Computed values

formula  symmetry  case  functional  remark  relative area of the {001} form in the equilibrium morphology [%]
Sc5Se4S  I4/m  -  r²SCAN+rVV10  -  34
Ga3CdSr  I-4m2, no. 119  -  r²SCAN+rVV10  -  0.1
Sn3AgCs  I4mm, no. 107  -  r²SCAN+rVV10  -  8.8
Cu2SrS2  I41/amd, no. 141  -  r2SCAN  with most of the surface rearranged  8
chalcopyrite CdGeP2  -  -  r²SCAN+rVV10  -  0.4
SnHg2SiAs4  I-4, no. 82  -  r²SCAN+rVV10  -  0.2
LiRhSn4  I4/mcm  -  r²SCAN+rVV10  -  10.9
CuCd2AlTe4  I-42m  -  r²SCAN+rVV10  -  3.1
Ga2Ir2La  P4/nmm, no. 129  face: (0 0 1)  r2SCAN  -  2.5
Cu3VS4  I-42m  -  r²SCAN+rVV10  with most of the surface rearranged  24
CeCuPN  P4/nmm  -  r2SCAN  -  0.0
Au2Mn  I4/mmm, no. 139  -  r2SCAN  -  2.4
CdHg4TeSe4  I-4m2, no. 119  -  r²SCAN+rVV10  -  23
NbTe4  P4/mcc, no. 124  -  r²SCAN+rVV10  -  1
GaAl8  I4/mmm  -  r2SCAN  -  5
SrNiGa3  I4mm  -  r2SCAN  -  0.0
stannite-type HgCu2GeTe4  -  -  r²SCAN+rVV10  -  9.7
ScNiSr2PO3  P4/nmm, no. 129  -  r2SCAN  -  29.9
CdZn4TeSe4  I-4m2  -  r²SCAN+rVV10  -  0.4
ZnLi2SiTe4  I-42m, no. 121  -  r²SCAN+rVV10  with most of the surface rearranged  5.7
RhLiGe4  I4/mcm, no. 140  -  r²SCAN+rVV10  -  5.5
LiZn2GaSe4  I-42m  -  r²SCAN+rVV10  -  2
BiPt2Er5  I4/mcm, no. 140  -  r²SCAN+rVV10  -  19
Tb2Au2In  P4/mbm  -  r²SCAN+rVV10  -  1